r2SCAN gives the (20-1) surface of zirconium tantalum nitride ZrTa3N6 (P2_1/m, No. 11) a surface formation energy of 1.41 J/m2.
r2SCAN predicts that the (100) zircon VLuO4 surface has a surface formation energy of 0.68 J/m2.
PBEsol gives the (100) surface of ZrAu3 intermetallic (Pmmn, No. 59) a surface formation energy of 1.49 J/m2.
r2SCAN+rVV10 predicts that the (101) surface of zirconium copper silicide Zr2CuSi2 (C2/m, No. 12) has a surface formation energy of 2.27 J/m2.
r2SCAN+rVV10 predicts that the (0001) surface of Sb3S2 (R-3m) has a surface formation energy of 0.29 J/m2.
r2SCAN gives the (021) surface of hafnium tin oxide Hf3SnO8 (P2, No. 3) a surface formation energy of 1.61 J/m2.
r2SCAN gives the (101) surface of LaSiO (P4/nmm) (remark: perhaps lowered by a distortion) a surface formation energy of 0.18 J/m2.
r2SCAN predicts that the (111) C1b SnPtMn surface has a surface formation energy of 1.04 J/m2.
r2SCAN+U predicts that the (001) surface of Mn2Te3O8 (C2/c) has a surface formation energy of 0.40 J/m2.
r2SCAN gives the (01-13) surface of barium lanthanum oxide BaLa2O2 (P-3m1, No. 164) a surface formation energy of 0.48 J/m2.
r2SCAN gives the (10-12) surface of Pr2CuGa3 intermetallic (P3m1, No. 156) a surface formation energy of 1.04 J/m2.
r2SCAN gives the (001) CdCu2GeSe3S surface (Cm, No. 8) a surface formation energy of 0.32 J/m2.